Simulation summary

## Y$_{6}$CAs$_{2}$S$_{3}$ (No. 12), cell parameters taken from Y$_{6}$CP$_{2}$S$_{3}$
r2SCAN results
mean distance to the closest neighbouring atom: 2.662 Å
mean distance d$_{avg}$ of the 6 nearest atoms from the As site: 2.788 Å

## GaCo$_{4}$Ni$_{3}$ (No. 123)
BEEF-vdW results
net magnetic moment μ: 1.0 μB/atom

## GaAgLa$_{2}$ (No. 225)
PBEsol results
E$_{f}$: -0.4 eV per atom

## Al4GaAs5 (I-4)
HSE06 results
computed E$_{g}$^dir: 2.567 eV

## Pd4HgO8 (R-3m), on the lattice of Pd4ZnO8
MGGAC results
DOS within ~0.4 eV of E$_{F}$: 0.663 states/eV per atom

## Cs2GeCl2At2 (I4/mmm)
PET-MAD-S 1.6 (machine-learned potential) results
softest optical mode frequency at q = 0 (negative if unstable): -153.8 cm⁻¹

## HfTa3Nb3C7 (R3m)
r2SCAN results
DOS within ~0.4 eV of E$_{F}$: 0.299 states/eV per atom

## VSr$_{2}$Se$_{4}$ (No. 139)
PBEsol results
atomic volume: 25 Å^3/atom